Simulation summary

Ta3CN2 (Amm2), (010) slab, t_film = 9.2 Å / PBEsol / surface energy: 3.5 J/m2